First-principles data

[rev-vdW-DF2] NH2NH on Rh(111) with 9.9 preadsorbed F atoms per nm², simulation cell of 1.01 nm² in the surface plane: d(N_ads–Rh_surf), shortest = 2.05 Å, intra-adsorbate N–H bond length = 1.04 Å, adsorbate N–N bond length = 1.42 Å